DFT results

| Formula | Space group | System | Method | Remark | Result |
|---|---|---|---|---|---|
| orthorhombic Ba$_{4}$CaCrSi$_{8}$B$_{4}$O$_{28}$ | Fmm2 | (111) facet | r²SCAN | perhaps lowered by a distortion | surface energy per unit area 1.04 J m-2 |
| monoclinic BaMgP$_{2}$O$_{7}$ (barium magnesium diphosphate) | P2$_{1}$/c | - | r²SCAN | - | formation energy per atom -2.91 eV atom⁻¹ |
| monoclinic ZnNi$_{4}$O$_{5}$ | C2/m | - | r²SCAN | - | formation energy per atom -1.23 eV atom⁻¹ |
| cubic niobium stannide | - | (211) facet | r2SCAN+rVV10 | - | surface energy per unit area 2.25 J m-2 |
| Hg-1223 (Hg1223) | - | - | r²SCAN | - | formation energy per atom -1.92 eV atom⁻¹ |
| orthorhombic PdCu$_{5}$Ga$_{2}$ | Pbam | - | r²SCAN | - | modulus of rigidity (G) 45 GPa; modulus of elasticity in tension 123 GPa |
| V5Se8 | C2/m | - | r2SCAN+rVV10 | - | net spin moment 0.00 μ_B/atom |
| orthorhombic CuHg$_{2}$Te$_{3}$ | Imm2 | (132) facet | r2SCAN+rVV10 | - | surface energy per unit area 0.39 J m-2 |
| orthorhombic RbCuO$_{2}$ | Cmcm | - | r²SCAN | - | theoretical density 3.87 g/cm³; energy above the convex hull of competing phases -78 meV atom⁻¹; atomization energy per atom 3.72 eV atom⁻¹ |
| monoclinic Mg$_{18}$Zn$_{8}$FeO$_{27}$ | C2/m | - | r²SCAN | the magnetic order is undecided | net spin moment 0.07 μ_B/atom |
| tetragonal HfTi$_{2}$As | P4$_{2}$/n | - | PBEsol | - | formation energy per atom -0.66 eV atom⁻¹ |
| tetragonal Hg$_{3}$BeS$_{4}$ | I-42m | - | HSE06 | - | HSE06 hole complexity factor 2.2; m$_{h}$* in the lightest direction (HSE06) 0.75 m_0; maximum effective mass of holes over all directions with the HSE06 hybrid functional 0.78 m_0; min[E$_{VB1}$(k) − E$_{VB2}$(k)] for the top two valence bands near the VBM (HSE06) 0.01 eV; assured hole complexity factor calculated with the HSE06 hybrid functional 2.2; assured hole DOS mass m$_{dh}$ calculated with the HSE06 hybrid functional 1.32 m_0 |
| orthorhombic ZnV$_{3}$O$_{8}$ | Iba2 | - | r²SCAN | - | formation energy per atom -2.41 eV atom⁻¹ |
| orthorhombic ordered HgSe$_{0.75}$S$_{0.25}$ | Pmn2$_{1}$ | (110) facet | r2SCAN+rVV10 | perhaps lowered by a distortion | surface energy per unit area 0.27 J m-2 |
| trigonal La$_{7}$GaTi$_{8}$Sb$_{8}$O$_{48}$ | P312 | (11-20) facet | PBEsol | - | surface energy per unit area 1.53 J m-2 |
| orthorhombic Fe$_{5}$Co | Cmmm | - | r²SCAN | - | cell volume per atom 11.6 Å³ per atom |
| tetragonal SrMg$_{8}$Ga$_{4}$ | I4/mmm | fluorine at an interstitial site | BEEF-vdW | - | interstitial fluorine binding energy 4.72 eV; volume occupied by a single inserted F atom 1.7 Å^3; change in total cell magnetisation on addition of one fluorine atom 0.00 μ_B |
| orthorhombic InSbSe | Pnma | - | G0W0 with spin-orbit coupling | - | theoretical E$_{gap}$ 1.36 eV |
| monoclinic Fe$_{3}$Ni$_{6}$Zn | P2$_{1}$/m | - | r²SCAN | - | formation energy per atom -0.11 eV atom⁻¹ |
| cubic ordered Cd$_{0.875}$Zn$_{0.125}$Te | F-43m | nitrogen at an interstitial site | r2SCAN+rVV10 | - | interstitial nitrogen binding energy -3.32 eV; volume occupied by a single inserted N atom 9.4 Å^3; change in total cell magnetisation on addition of one nitrogen atom 1 μ_B |
| tetragonal WRu$_{3}$Si$_{2}$ | P4/mmm | (110) facet | RPBE | - | energy of adsorption of CO (GGA-RPBE) -1.54 eV |
| orthorhombic dysprosium orthoaluminate | - | - | the study of doping limits (r2SCAN, against HSE06's band edges) | - | n-type doping limit below the CBM 1.80 eV; p-type doping limit relative to the valence band maximum 0.81 eV |
| orthorhombic SrAu$_{2}$GeSe$_{4}$ | C222$_{1}$ | - | r2SCAN+rVV10 | - | formation energy per atom -0.73 eV atom⁻¹ |
| monoclinic Ca$_{2}$ZnAsN | P2$_{1}$/m | - | r²SCAN | - | theoretical density 3.98 g/cm³; energy above the convex hull of competing phases -35 meV atom⁻¹; atomization energy per atom 3.71 eV atom⁻¹ |